Within a collision-limit estimate on CCSD(T)//PBE0-D3(BJ), the gas-phase reaction NbF5(PH3) → NbF5 + PH3 (remark: not checked against measurements) is found to have a log10 of an upper bound on the high-pressure rate constant in s⁻¹ (200 °C) of 11.2, a log10 of an upper bound on the high-pressure rate constant in s⁻¹ (300 °C) of 12.2 and a log10 of an upper bound on the high-pressure rate constant in s⁻¹ (400 °C) of 12.8.
Within a collision-limit estimate on ωB97M(2)//PBE0-D3(BJ), the gas-phase reaction ZrCl3(OPh) → ZrCl3 + OPh (remark: not checked against measurements) is found to have a log10 of an upper bound on the high-pressure rate constant in s⁻¹ (200 °C) of -27.0, a log10 of an upper bound on the high-pressure rate constant in s⁻¹ (300 °C) of -19.0 and a log10 of an upper bound on the high-pressure rate constant in s⁻¹ (400 °C) of -13.3.
the gas-phase reaction [ZnHMe]2 → 2 ZnHMe was studied in a collision-limit estimate on CCSD(T)//PBE0-D3(BJ) (remark: not checked against measurements), where its log10 of an upper bound on the high-pressure rate constant in s⁻¹ (200 °C) equals 11.2, its log10 of an upper bound on the high-pressure rate constant in s⁻¹ (300 °C) equals 12.2 and its log10 of an upper bound on the high-pressure rate constant in s⁻¹ (400 °C) equals 12.8.
the gas-phase reaction Cu(hfac)(NCMe) → Cu(hfac) + MeCN (NCMe: acetonitrile, hfac: hexafluoroacetylacetonato) was studied in a collision-limit estimate on r²SCAN-D4//PBE0-D3(BJ) (remark: not checked against measurements), where its log10 of an upper bound on the high-pressure rate constant in s⁻¹ (200 °C) equals -1.1, its log10 of an upper bound on the high-pressure rate constant in s⁻¹ (300 °C) equals 2.1 and its log10 of an upper bound on the high-pressure rate constant in s⁻¹ (400 °C) equals 4.3.